DFT results

formula  symmetry  functional  remark  E<sub>mix</sub> (ref. CoRu<sub>2</sub>Cu and CoAl<sub>2</sub>Cu, both P4/mmm) [meV/atom]
Co<sub>2</sub>AlRu<sub>3</sub>Cu<sub>2</sub>  I4mm, No. 107  DFT-PBEsol  doubtful: the cell and its end members may not have kept one structure  -36.09